Simulation summary

the reaction N2O* → NO* + N* on Ir(111) precovered with 2.9 CH2CHCH2 per nm², 1.03 nm² cell by RPBE//rev-vdW-DF2 (remark: not checked against measurements) -> ΔE_r (each adsorbed species calculated separately) -1.05 eV
reaction Al(dmap)I* → Al(dmap)* + I* on Al-terminated Ni2Al3(10-11), dmap: 1-dimethylamino-2-propoxide by rev-vdW-DF2 (remark: this method puts whole depositions too far uphill) -> ΔE_r (each adsorbed species calculated separately) -0.08 eV
the reaction TiCl4* + SiI3* → TiCl3* + SiClI3* on Si/Ti-terminated Ti5Si3(0001) by optB88-vdW//rev-vdW-DF2 (remark: this method puts whole depositions too far uphill; the program warned about an electronic state; an adsorbed state has a lower form, perhaps behind a barrier; a pose with a barely broken bond is lower) -> ΔE_r (each adsorbed species calculated separately) 1.18 eV
elementary step Zr(CH3)2(ads) + H(ads) → Zr(CH3)(ads) + CH4(ads) on D023-ZrAl3(110) (Al termination) by optB88-vdW//rev-vdW-DF2 (remark: this method puts whole depositions too far uphill) -> ΔE_r (each adsorbed species calculated separately) 0.31 eV